cubic Ni4 Pd1 Sc1 (F-43m), under uniaxial strain of +3% in the [110] direction, other dimensions fixed by DFT-r2SCAN → N(E) within ~0.2 eV of EF 1.104 states/eV per atom, elastic strain energy 9.917 meV atom⁻¹, uniaxial stress (+ tensile, − compressive) 7.976 GPa
trigonal Hf1 Te6 Ti1 Zr1 (P3m1) by r²SCAN+D3(BJ) → N(E) within ~0.2 eV of EF 0.314 states/eV per atom
WZrTi2N4 (Pmm2) by SCAN → N(E) within ~0.2 eV of EF 0.456 states/eV per atom
HfCoNiSi3 (R3m), at 2 GPa by r²SCAN+rVV10 → N(E) within ~0.2 eV of EF 0.312 states/eV per atom
tetragonal Cu1 O4 Sr2 (I4/mmm), under an applied pressure of 16 GPa by optB86b-vdW → N(E) within ~0.2 eV of EF 0.410 states/eV per atom
hexagonal Ge2 In3 Rh1 Zr3 (P-62m) by optB88-vdW → N(E) within ~0.2 eV of EF 0.865 states/eV per atom
orthorhombic Au1 Cu1 Pd2 V6 (Amm2), -1% strain applied along the [001] axis by DFT-HSE06 → N(E) within ~0.2 eV of EF 0.545 states/eV per atom, elastic strain energy 0.425 meV atom⁻¹, uniaxial stress (+ tensile, − compressive) -0.990 GPa
YScPt4Al2 (P-6m2) by SCAN → N(E) within ~0.2 eV of EF 0.524 states/eV per atom